According to DFT (r2SCAN), Na4ZnHg3As4 (I-42m, #121) has an alloy formation enthalpy from the P4/nmm parent compounds NaZnAs and NaHgAs of 11.86 meV/atom.